First-principles data

hybrid DFT (HSE06) run on polar HfO2 with an O3c vacancy next to Mg (Δμ(O) = −2 eV) finished: ionic relaxation energy for the first excess electron = 1.21 eV, optical detrapping energy of the first captured electron = 2.88 eV, BE = 1.75 eV